Computed values

surface step CH3C(O)NCH2* + O* → CH3C(O)NCH* + OH* on the (0001) face of ruthenium; harmonic transition-state theory on RPBE//rev-vdW-DF2; common logarithm of the rate constant of the forward reaction in s⁻¹ per site, at 200 °C and unit coverages: -3.1; common logarithm of the rate constant of the forward reaction in s⁻¹ per site, at 300 °C and unit coverages: -0.3; common logarithm of the rate constant of the forward reaction in s⁻¹ per site, at 400 °C and unit coverages: 1.8; log10 of the reverse reaction rate per site in s⁻¹ at unit coverages and 300 °C: 5.1
the reaction NH2N* → NHN* + H* on Rh(111); harmonic transition-state theory on optB88-vdW//rev-vdW-DF2 (remark: the same calculation in rev-vdW-DF2 missed its lab check on barriers); log10 k_fwd (s⁻¹) at 200 °C: 1.3; log10 k_fwd (s⁻¹) at 300 °C: 3.3; log10 k_fwd (s⁻¹) at 400 °C: 4.8; log10 of the reverse reaction rate per site in s⁻¹ at unit coverages and 300 °C: 3.6
I-transfer step from adsorbed MoI3 to the Mo(111) surface, MoI3* → MoI2* + I*; harmonic transition-state theory on optB88-vdW//rev-vdW-DF2 (remark: the same calculation in rev-vdW-DF2 missed its lab check on barriers); log10 k_fwd (s⁻¹) at 200 °C: 8.9; log10 k_fwd (s⁻¹) at 300 °C: 9.5; log10 k_fwd (s⁻¹) at 400 °C: 9.9; log10 of the reverse reaction rate per site in s⁻¹ at unit coverages and 300 °C: 9.3
reaction Ru(Me-amd)* + H* → Ru* + HMe-amd* on Ru/Si-terminated CsCl-type RuSi(110), HMe-amd: N,N'-dimethylacetamidine, Me-amd: N,N'-dimethylacetamidinate; harmonic transition-state theory on rev-vdW-DF2 (remark: this method missed its lab check on barriers; only an estimate, as no saddle converged); common logarithm of the rate constant of the forward reaction in s⁻¹ per site, at 200 °C and unit coverages: -1.1; common logarithm of the rate constant of the forward reaction in s⁻¹ per site, at 300 °C and unit coverages: 1.1; common logarithm of the rate constant of the forward reaction in s⁻¹ per site, at 400 °C and unit coverages: 2.6; log10 of the reverse reaction rate per site in s⁻¹ at unit coverages and 300 °C: 8.1
TiHNF(ads) → TiNF(ads) + H(ads) on TiN(100) with mixed N/Ti termination; harmonic transition-state theory on r2SCAN+rVV10//rev-vdW-DF2 (remark: the same calculation in rev-vdW-DF2 missed its lab check on barriers); log10 k_fwd (s⁻¹) at 200 °C: -5.0; log10 k_fwd (s⁻¹) at 300 °C: -1.8; log10 k_fwd (s⁻¹) at 400 °C: 0.4; log10 of the reverse reaction rate per site in s⁻¹ at unit coverages and 300 °C: 7.7
reaction SiFN(CH3)2* → N(CH3)2* + SiF* on Ni-terminated δ-Ni2Si(100) (axes b < a < c); harmonic transition-state theory on RPBE//rev-vdW-DF2; log10 k_fwd (s⁻¹) at 200 °C: 0.2; log10 k_fwd (s⁻¹) at 300 °C: 2.4; log10 k_fwd (s⁻¹) at 400 °C: 4.1; log10 of the reverse reaction rate per site in s⁻¹ at unit coverages and 300 °C: 5.6
dissociation of adsorbed SiClF into adsorbed SiCl and an adsorbed F atom on Si-terminated IrSi(011) (axes b < a < c); harmonic transition-state theory on r2SCAN+rVV10//rev-vdW-DF2 (remark: the same calculation in rev-vdW-DF2 missed its lab check on barriers); log10 k_fwd (s⁻¹) at 200 °C: 7.6; log10 k_fwd (s⁻¹) at 300 °C: 8.5; log10 k_fwd (s⁻¹) at 400 °C: 9.1; log10 of the reverse reaction rate per site in s⁻¹ at unit coverages and 300 °C: 9.0
*SiBr2I → *SiBr2 + *I on t-WSi2(112) (tetragonal phase, Si-terminated); harmonic transition-state theory on rev-vdW-DF2 (remark: this method missed its lab check on barriers); log10 k_fwd (s⁻¹) at 200 °C: 11.7; log10 k_fwd (s⁻¹) at 300 °C: 11.9; log10 k_fwd (s⁻¹) at 400 °C: 11.9; log10 of the reverse reaction rate per site in s⁻¹ at unit coverages and 300 °C: 7.3